Calculated properties

wurtzite ZnO (P63mc), Si on Zn's site next to a vacancy of Zn, charge +2, spin 1, about Cs symmetry, nucleus: Zn with 4 O at 1.93 to 2.01 Å, 2.01 Å from the atom with the most spin, mean of 2 alike by DFT-HSE06 => eQV_zz/h (⁶⁷Zn) 17.5 MHz, asymmetry of the EFG tensor 0.09, Voronoi spin population of the atom 0.007 electrons, PAW-sphere s spin population of the atom -0.004 electrons, p-orbital spin population in the atom's PAW sphere -0.006 electrons, integrated d spin density inside the atomic PAW sphere 0.018 electrons
GaInO4Zn (P2/m), Al(Zn)-O(i) associate, Ga and Zn ordered in rows, charge 0, spin 1/2, about C1 symmetry, nucleus: Zn with 5 O at 2.00 to 2.22 Å, 2.38 Å from the atom with the most spin by DD-PBE0 on HSE06 geometries (remark: this charge is never the stable one) => eQV_zz/h (⁶⁷Zn) -9.60 MHz, Voronoi spin population of the atom 0.011 electrons